Simulation summary

amorphous-phase InGaZnO$_4$, Zn atom (bonded to 4 O; 3.81 Å from the defect) at an O vacancy holding one H (charge +1; as H on metal; the missing O was bonded to 1 In and 3 Ga; nearest metals Ga at 2.0 Å, Ga at 2.3 Å, Ga at 2.4 Å, In at 2.5 Å and Ga at 3.7 Å) | LAK on r2SCAN geometries (remark: such values missed their lab check; a learned potential made the glass) | ⁶⁷Zn NQCC (C_Q) -22.0 MHz